compound	symmetry	theory	result
triclinic Mg5Cd3Hf3SnO16	No. 1	r²SCAN+rVV10	shear modulus G 56 GPa; Young's modulus 148 GPa
Cs2Hg3C22	Cmcm	r2SCAN	crystallographic density Dx 4.92 g cm⁻³; E_hull (compound itself excluded from the hull) 29 meV per atom; cohesive energy of the solid 6.34 eV/atom; total DOS at the Fermi energy 0.20 per eV per atom
trigonal ZnReSbO7	No. 147	r²SCAN+rVV10	volume 13.4 Å^3/atom
monoclinic NiTi2Te4	No. 13	r2SCAN	largest atomic magnetic moment 0.69 μ_B; saturation magnetization 0.01 T; absolute spin polarisation at the Fermi level 54 %; ferromagnetic stabilization energy relative to the lowest competing magnetic order -11 meV per magnetic atom